Simulation summary

At the rev-vdW-DF2//r2SCAN+rVV10 level, the reaction O-SiMe2(NMe2)* + O3 → O-SiMe2(NMeCH2-OOOH)* (oxidant's insertion; following O-H* + SiMe2(NMe2)2 → O-SiMe2(NMe2)* + HNMe2; the grafted Si is bonded to one O of the surface) on low-cristobalite SiO2(101) with 4.9 single silanol groups per square nanometre (surface cell area 1.63 nm²) (remark: not checked against measurements; a lower path may exist; one determinant describes ozone poorly; the surface has already gained unpaired spins) shows an activation barrier relative to the adsorbed state of 0.08 eV.
According to ωB97M-V//r2SCAN+rVV10, the reaction Cl* + PH3 → PH2* + HCl on Si(100)-(2×1), with one Cl on each dimer atom (1.18 nm² cell) (remark: r2SCAN+rVV10 missed its lab check on barriers) has an activation energy from the adsorbed state of 1.13 eV and a TS energy relative to separated reactants of 0.97 eV.